Simulation summary

low-density amorphous InGaZnO₄ (4.75 g/cm³), In atom (bonded to 5 O at 2.08 to 2.20 Å), defect-free, quenched sample 8
functional: LAK on r2SCAN geometries
remark: such values missed their lab check, which had only other elements; a learned potential made the glass; the sign means little, as η is near 1
nuclear quadrupole interaction constant C_Q(¹¹⁵In): 124 MHz

β-Ga₂O₃, Ag dopant on a Ga site, on the Ga site with 6 O neighbours at a mean 2.00 Å, net spin 1 μB at charge +1 and 2 μB at charge 0
functional: HSE
remark: such barriers missed their lab check, and real ones can be far lower
classical barrier to electron trapping by the defect in charge state +1, from configuration-coordinate curves: 0.94 eV
non-radiative electron-capture barrier by Marcus theory, starting from charge state +1: 1.23 eV

the aqueous cleavage of the Si-N bond of Si(OH)3-N(SiH3)2 (a cluster model of silicon nitride) by water (helped by ethylenediamine), 3 further explicit waters, etchant at 1 mol/L, associative path
functional: PBE0-D3(BJ)/SMD//B3LYP-D4
remark: this method missed its lab check; the change with temperature is unreliable; ωB97M-V's Si-N barriers are far below those from measured etch rates
log10 k (Eyring, per bond, k in s⁻¹, 80 °C, 1 M etchant): 2.3

amorphous Si3N4 with 4.3 NH2 and 4.3 NH per nm², reaction [C2H3O2]* + Mo(NMe2)4 → NMe2* + [C2H3O2]Mo(NMe2)3 (Mo(NMe2)4 = tetrakis(dimethylamido)molybdenum) at a full inhibitor layer of acetic acid (bound by AcOH + NH2* → C2H3O2* + NH3; 4.3 per nm²), 1.16 nm² cell, gas at 10 Pa
functional: transition-state theory on r2SCAN+rVV10
remark: not checked against measurements; its edge-sharing tetrahedra may be unusually reactive; one patch of a glass that a learned potential made; the slab has a lower form; with estimated vibrations
log10 of the site-normalised net rate (s⁻¹) at 150 °C, parallel reactions not considered: -23.6
log10 of the site-normalised net rate (s⁻¹) at 250 °C, parallel reactions not considered: -19.6
log10 of the site-normalised net rate (s⁻¹) at 350 °C, parallel reactions not considered: -16.9

isolated neutral Sc–Ta atom pair, lowest electronic state found, relative to the separate atoms
functional: scalar-relativistic Hartree-Fock
remark: not checked against measurements
V(r = 0.3 Å): 8672.5 eV
V(r = 0.35 Å): 5782.5 eV
V(r = 0.4 Å): 3957.1 eV
V(r = 0.45 Å): 2758.8 eV
V(r = 0.5 Å): 1972.6 eV
V(r = 0.6 Å): 1082.2 eV

uncovered, distorted (100) face of TaN in its cubic phase, C atom (bonded to O and 2 C) of intact adsorbed hexafluoroacetylacetone (enol), coverage 0.65 per nm²
functional: r2SCAN ΔSCF on r2SCAN+rVV10 geometries
remark: its lab check passed, but had no case like this; the thin slab distorts; the surface is metastable, as it has a lower form; the slab is probably too thin, so it may be 0.4 eV off
E_B(C 1s) (E_F = 0, calibrated to one experimental line): 286.53 eV

Mg-Ta co-doped wurtzite AlN with 25% Mg and 12.5% Ta on the cation sites, (0001) film at 0% biaxial strain, one quasi-random Al30Mg12Ta6N48 cell, single domain
functional: r²SCAN
remark: not checked against measurements
elastic stiffness constant C11: 307 GPa
elastic stiffness constant C12: 127 GPa
elastic stiffness constant C13: 109 GPa
elastic stiffness constant C33: 234 GPa
elastic stiffness constant C44: 95 GPa

dissociative ionization of gaseous Nb(SiH₃)Cl₄ into Nb(SiH₃)Cl₃ + Cl⁺ + 2 e⁻ by electron impact
functional: r2SCAN-D4//ωB97X-D3(BJ)
remark: not checked against measurements
0 K thermochemical limit for the reaction: 16.52 eV

isolated neutral Cu–Rh atom pair, lowest electronic state found, the interaction energy over the bare nuclei's repulsion
functional: scalar-relativistic r2SCAN
remark: not checked against measurements
Coulomb screening function at an internuclear distance of 1.3 Å: 0.00199
Coulomb screening function at an internuclear distance of 1.4 Å: 0.00128
Coulomb screening function at an internuclear distance of 1.5 Å: 0.000793
Coulomb screening function at an internuclear distance of 1.6 Å: 0.000460
Coulomb screening function at an internuclear distance of 1.8 Å: 3.2e-05
Coulomb screening function at an internuclear distance of 2 Å: -0.000175

TaAs [I41md], free-standing 1.21 nm thick (100) film, 7 atomic layers
functional: RPBE on rescaled r2SCAN geometries
remark: not checked against measurements
formation energy per atom relative to the parent bulk crystal at 0 K: 0.374 eV per atom
excess energy normalized by the nominal surface area at 0 K: 2.04 J/m^2

bare Co(0001) surface, surface Co atom (bonded to 9 Co, and to 2 C and Mo of the adsorbate; 0.1 Å above the adsorbate-free surface's top heavy atom) beside reacted Mo(CO)6 (split into C5MoO5 (on Co) and CO (on Co)), coverage 1.19 per nm²
functional: PBEsol ΔSCF on r2SCAN+rVV10 geometries
remark: its lab check passed, but had no case like this; its calibration, in a metal, may not carry over; other products may be lower; about the mean of a spin-split line
E_B(Co 2p3/2) (E_F = 0, calibrated to one experimental line): 778.27 eV

MoO(CH₃)Cl₂(ads) on Mo(110)
functional: rev-vdW-DF2
remark: a bond is so stretched that an adsorbate may be little more than its pieces; some starts fell apart, so it may be short-lived
shortest bond from adsorbate Mo to surface Mo: 2.56 Å
closest C(ads)–Mo(surf) contact: 2.40 Å
closest H(ads)–Mo(surf) contact: 2.07 Å
closest Cl(ads)–Mo(surf) contact: 2.50 Å
closest O(ads)–Mo(surf) contact: 1.96 Å
Mo–C bond length in the adsorbate: 2.15 Å

ZB InAs, N dopant on an As site
functional: r2SCAN+rVV10
Bader charge of the N atom in charge state 0: -1.42 e

OH-terminated α-cristobalite SiO₂(101) bearing 4.9 single Si–OH groups per square nanometer, O atom (in H5HfO3Si; bonded to Si and Hf) of the adsorbed product of the step Hf-O-H* + SiH3(NiPr2) → Hf-O-SiH3* + HNiPr2 (earlier: HfCl4 binds at O-H and loses Cl as HCl, then H2O replaces the grafted group's Cl with OH, releasing HCl (three times)), coverage 0.61 per nm²
functional: PBEsol ΔSCF on r2SCAN+rVV10 geometries
remark: its lab check passed, but had no case like this; the product may have lower forms
O 1s XPS peak position on a binding-energy scale zeroed at the adsorbate-free surface's vacuum level and calibrated with one measured line: 537.21 eV
O 1s binding energy shift relative to the substrate peak: -0.74 eV

wurtzite BeO [P63mc], Si on Be's site, charge +2, no free-carrier scattering, 1e20 defects/cm³, averaged over directions
functional: HSE06 (partly with r2SCAN force constants) + T-matrix and Boltzmann transport
remark: the same calculation in r2SCAN missed its lab check on dopants that give free carriers; the defect's scattering is probably a little low
lattice thermal conductivity (T = 300 K, boundary mean free path Λ_b = 20 nm): 44.3 W/mK
lattice thermal conductivity (T = 300 K, boundary mean free path Λ_b = 100 nm): 96.0 W/mK
lattice thermal conductivity (T = 300 K, boundary mean free path Λ_b = 1000 nm): 158 W/mK

gaseous GeClI3⁺, doublet, cation of: chlorotriiodogermane
functional: ωB97X-D3(BJ)
lowest Hirshfeld spin population among the iodine atoms: -0.01
maximum Hirshfeld N_α − N_β on one I atom: 0.50